Ge1 Pb1 (P63mc, hexagonal), at 4.5 GPa
functional: PET-OMAD-S (machine-learned potential)
H − H(NiAs-type): 114.8 meV/atom

C1 Mo1 (P4/nmm, tetragonal), at 10 GPa
functional: RPBE
remark: doubtful: it includes the strain energy of another functional's geometry
H − H(NiAs-type): 121.8 meV/atom

Mn1 S1 (P63mc, hexagonal), at 2 GPa
functional: DFT (LDA)
remark: doubtful: it includes the strain energy of another functional's geometry
H − H(NiAs-type): 111.2 meV/atom

delta-MoN (P63mc), at 10 GPa, started as P63mc
functional: PET-MAD-S 1.6 (machine-learned potential)
H − H(NiAs-type): -20.92 meV/atom